Simulation summary

Within HSE06-D3(BJ)//r2SCAN+rVV10, the etch step (*N)2SiF2 + HF(g) + NH3(g) → (*N)SiF3 + *NH + NH3(g) (HF breaking the Si-N back bond, with NH3 as the proton's relay; once the site has reacted with 1 HF) on amorphous Si3N4 functionalized with NH2 (4.3/nm²) and NH (4.3/nm²) (at the silicon atom that originally has 1.59 and 1.61 Å Si-F bonds and 1.73 and 1.75 Å Si-N bonds, losing the 1.75 Å bond, 1.16 nm² per cell) (remark: not checked against measurements; its edge-sharing tetrahedra may be unusually reactive; one patch of a glass that a learned potential made; one site of one small amorphous model; the surface is metastable, as it has a lower form) is found to have an energy of reaction for infinitely separated reactants and products of -1.29 eV, an energy change on forming the adsorbed products from the separated reactants of -1.72 eV and an energy required to desorb the volatile reaction product of 0.44 eV.

Within rev-vdW-DF2//r2SCAN+rVV10, the etch step *RuCl2 + *Cl → RuCl3(g) (the Ru is an adatom, and takes Cl from the terrace) on Ru(0001) with 6.0 Cl per nm² on its terrace (1.01 nm² cell) (remark: not checked against measurements; the product is barely a minimum) is found to have a reaction energy with the adsorbed products as the final state of 0.08 eV.

the reaction CH3OH* → CH3* + OH* on W(110) was studied in optB88-vdW//rev-vdW-DF2 (remark: not checked against measurements), where its ΔE_rxn (species adsorbed separately) equals -1.73 eV.

the dissociation of adsorbed NH2 into adsorbed NH and H on Ni/Si-terminated NiSi(010) (b < a < c setting) was studied in rev-vdW-DF2 (remark: not checked against measurements), where its ΔE_rxn (species adsorbed separately) equals -0.29 eV.

O loss from MoO((CH3)3CN)* on the Mo(111) facet giving Mo((CH3)3CN)* + O* was studied in r2SCAN+rVV10//rev-vdW-DF2 (remark: this method puts whole depositions too far uphill), where its ΔE_rxn (species adsorbed separately) equals 0.71 eV.

cyclo[C(CHCH)CHCHCHCH]* + O* → cyclo[C(CHC)CHCHCHCH]* + OH* on Rh(111) was studied in RPBE//rev-vdW-DF2 (remark: not checked against measurements), where its ΔE_rxn (species adsorbed separately) equals 0.32 eV.

The reaction O-H* + SiMe3(NMe2) → O-SiMe3* + HNMe2 (SiMe3(NMe2) = (dimethylamino)trimethylsilane) on α-cristobalite SiO2(101) with 4.9 single silanols per nm² (1.63 nm² cell) was studied in optB88-vdW//r2SCAN+rVV10 (remark: not checked against measurements), where its adsorbed-product state energy with respect to the isolated reactants equals -1.33 eV, its reaction energy including product desorption, relative to the separated reactants equals -0.96 eV and its reaction energy for desorption of the gaseous product equals 0.36 eV.

The reaction Cl* + H2 → H* + HCl on Cu(100), with half a layer of Cl in fourfold hollows (c(2×2)) (1.01 nm² cell) was studied in r2SCAN+rVV10 (remark: not checked against measurements), where its adsorbed-product state energy with respect to the isolated reactants equals 0.90 eV, its reaction energy including product desorption, relative to the separated reactants equals 1.08 eV and its reaction energy for desorption of the gaseous product equals 0.18 eV.

Within RPBE//rev-vdW-DF2, the reaction SiHCl3* → SiCl3* + H* on Si-terminated tetragonal MoSi2(112) precovered with 16.9 F per nm² (1.24 nm² cell) (remark: not checked against measurements; the surface itself rearranges; the layer rearranges into a higher form than its reference, and a lower one may exist; may include a further rebuilding of the surface) is found to have a ΔE_rxn (species adsorbed separately) of 1.76 eV.

Within rev-vdW-DF2//r2SCAN+rVV10, the reaction [C4H7O]* + Hf(NMe2)4 → NMe2* + [C4H7O]Hf(NMe2)3* (Hf(NMe2)4 = tetrakis(dimethylamido)hafnium) at a full inhibitor layer of butanal (bound by butanal → C4H7O* + ½ H2; 5.6 per nm²), less one molecule per cell, on bare TiN(100) (1.78 nm² cell) (remark: not checked against measurements) is found to have an adsorbed-product state energy with respect to the isolated reactants of 1.04 eV.

Within HSE06-D3(BJ)//r2SCAN+rVV10, the reaction Cl* + GeH4 → H* + GeH3Cl on Cl-terminated Si(100)-(2×1), one Cl per surface dimer atom (slab cell with a surface area of 1.18 nm²) (remark: not checked against measurements) is found to have an adsorbed-product state energy with respect to the isolated reactants of 0.19 eV and a reaction energy including product desorption, relative to the separated reactants of 0.27 eV.

Within r2SCAN+rVV10//rev-vdW-DF2, CH2CH(ads) → CH2C(ads) + H(ads) on the Ir(211) surface (remark: not checked against measurements) is found to have a ΔE_rxn (species adsorbed separately) of -0.26 eV.

Within optB88-vdW//r2SCAN+rVV10, the reaction O-[C6H11]* + Ru(EtCp)2 → O-Ru(EtCp)* + [C6H11]EtCp (Ru(EtCp)2 = bis(ethylcyclopentadienyl)ruthenium) at a full inhibitor layer of 3-hexyne (bound by hexyne + H* → C6H11*; 2.7 per nm²), less one molecule per cell, on amorphous TiO2 film surface with an areal OH density of 4.1/nm² (slab cell with a surface area of 1.46 nm²) (remark: not checked against measurements; one patch of a glass that a learned potential made) is found to have an adsorbed-product state energy with respect to the isolated reactants of -0.06 eV and a reaction energy including product desorption, relative to the separated reactants of 1.68 eV.

Within RPBE//rev-vdW-DF2, the Langmuir–Hinshelwood step HI* + O* → OH* + I* on Al-terminated Al3Ti(110) (remark: not checked against measurements) is found to have a ΔE_rxn (species adsorbed separately) of -0.85 eV.

the reaction CH3OH* → CH3O* + H* on Ni-terminated δ-Ni2Si(100) (axes b < a < c) was studied in optB88-vdW//rev-vdW-DF2 (remark: not checked against measurements), where its ΔE_rxn (species adsorbed separately) equals -0.27 eV.

H atom transfer from adsorbed HCO to the Si-terminated TaSi2(10-12) surface, leaving CO* was studied in r2SCAN+rVV10//rev-vdW-DF2 (remark: not checked against measurements), where its ΔE_rxn (species adsorbed separately) equals -0.17 eV.